DFT results

formula & system & method & remark & C_Q(¹⁷O) [MHz] & EFG asymmetry parameter η \\
\hline
InGaZnO$_4$ in the amorphous state & O atom (bonded to 2 In and 1 Ga at 1.85 to 2.24 Å), pristine structure from quench run 2 & r2SCAN & such values missed their lab check; a learned potential made the glass & 5.28 & 0.68 \\